the gas-phase EI fragmentation CF₃CH₂CH₃ + e⁻ → [CH₃CHCF₃]⁺ + H + 2e⁻ (parent molecule: 1,1,1-trifluoropropane) was studied in PBE0-D3(BJ)//ωB97X-D3(BJ), where its thermochemical threshold Eth(0 K) equals 13.00 eV.
Within r2SCAN+rVV10//rev-vdW-DF2, the reaction WH(Cp)* → W(Cp)* + H* on W(110) (remark: the same calculation in rev-vdW-DF2 missed its lab check) is found to have a forward barrier Ea,fwd, referenced to the adsorbed reactant of 0.52 eV.